Simulation summary

crystal	space group	system	functional	remark	total magnetic moment per cell [μ_B]	largest on-site spin moment [μ_B]
spinel MgCr2S4	-	palladium atom occupying a chromium lattice site (Pd(Cr)), 25% Pd-doped	WC	doubtful: the moment doesn't fit the electron count, so bands are partly filled on this k-mesh	8.438	2.752
SnSiC2	P3m1	neutral Sn vacancy (site 2 of 3), 36-atom cell	DFT (PBEsol)	doubtful: the moment doesn't fit the electron count, so bands are partly filled on this k-mesh	1.201	0.195
ordered In0.125Ga0.875As	P1, No. 1	neutral vacancy on the gallium sublattice (V(Ga)) (site 7 of 7), supercell of 32 atoms	DFT (PBEsol)	doubtful	0.011	0.001
BN	P-6m2	neutral N interstitial, 48-atom cell	DFT-LDA	-	1	0.162
Ti3MnO8	P6_3mc, No. 186	tin atom occupying a titanium lattice site (Sn(Ti)), 1 out of 6	DFT (PBE)	-	6.001	2.775
GaAlAsSb	P3m1, No. 156	oxygen atom occupying an arsenic lattice site (O(As)) (next to 4 Al), 25% O-doped	DFT (PBE)	doubtful	0.325	0.041
BiSbTe2	P3m1	neutral Sb interstitial, 36-atom cell	PBE+D3(BJ)	doubtful: the moment doesn't fit the electron count, so bands are partly filled on this k-mesh	0.602	0.072
TiSnS3Se	P3m1, No. 156	neutral tin self-interstitial (Sn(i)), supercell of 24 atoms	PBE+D3(BJ)	doubtful: the moment doesn't fit the electron count, so bands are partly filled on this k-mesh	0.868	0.184
GaAl2N3	P3m1, No. 156	carbon atom occupying a nitrogen lattice site (C(N)) (site 2 of 6), 16.7% C-doped	DFT (r2SCAN)	doubtful	0.235	0.076
LiV2O5	Pnma	W substituting for V (8-fold site), 1 in 8	DFT (r2SCAN)	-	4.999	1.639
BaSr2Ti3O9	P-3m1	Cl substituting for O (site 2 of 2), 1 in 18	AM05	doubtful	0.007	0.002
defect chalcopyrite CdGa2Se4	I-4	neutral Cd vacancy, 35-atom cell	PBEsol+D3	doubtful: the moment doesn't fit the electron count, so bands are partly filled on this k-mesh	1.239	0.227
In3Ga2AlN6	Cm, No. 8	carbon atom occupying a nitrogen lattice site (C(N)) (site 6 of 6), 8.33% C-doped	DFT (PBEsol)	doubtful	0.367	0.089
Mg3Ni20B6	Fm-3m, No. 225	cobalt atom occupying a nickel lattice site (Co(Ni)) (14-fold site), 1 out of 20	RPBE	-	1.789	1.232
ordered In0.5Al0.5P	P3m1, No. 156	lead atom occupying an aluminum lattice site (Pb(Al)), 1 out of 9	DFT-LDA	doubtful	0.239	0.037
Zr3Ge3N8	R3, No. 146	neutral vacancy on the nitrogen sublattice (V(N)) (next to 1 Ge and 2 Zr), supercell of 28 atoms	DFT (PBE)	-	1	0.104
YSc2InN4	R3m, No. 160	neutral vacancy on the scandium sublattice (V(Sc)) (site 1 of 2), supercell of 32 atoms	BLYP	doubtful: the moment doesn't fit the electron count, so bands are partly filled on this k-mesh	1.431	0.186
Zn3CdCl8	R-3m	neutral Cl vacancy (next to 1 Cd and 2 Zn), 24-atom cell	DFT (r2SCAN)	-	1	0.306
Cd2HgZnTe4	P3m1, No. 156	bismuth atom occupying a tellurium lattice site (Bi(Te)) (next to 3 Hg and 1 Zn), 1 out of 16	DFT (PBEsol)	doubtful: the moment doesn't fit the electron count, so bands are partly filled on this k-mesh	0.559	0.108
wurtzite GeC	P6_3mc, No. 186	cobalt atom occupying a germanium lattice site (Co(Ge)), 1 out of 24	DFT (PBEsol)	-	1	0.646
NaAuF4	I4/mcm, No. 140	neutral vacancy on the fluorine sublattice (V(F)), supercell of 24 atoms	DFT (PBEsol)	-	0.999	0.517
Na4Li2MnCl8	I4/mmm, No. 139	bromine atom occupying a chlorine lattice site (Br(Cl)) (next to 2 Li and 4 Na), 1 out of 16	DFT (PBE)	-	10	4.373
BaSrHf2O6	Imm2	F substituting for O (site 2 of 3), 16.7% F	mBJ	doubtful	0.219	0.087
hexagonal CdTe	-	manganese atom occupying a cadmium lattice site (Mn(Cd)), +1.6% equibiaxial strain parallel to (0001), Mn doping level 12.5%	PW91	-	5	4.407